formula & symmetry & theory & remark & mixing enthalpy with respect to Pm Zn6S2Se3Te and Pm Mg6S2Se3Te [meV per atom] \\
\hline
MgZn5S2Se3Te & Pm & DFT-LDA & doubtful: it includes the strain energy of another functional's geometry & 20.43 \\
Mg5ZnS2Se3Te & Pm & DFT-LDA & doubtful: it includes the strain energy of another functional's geometry & 17.79 \\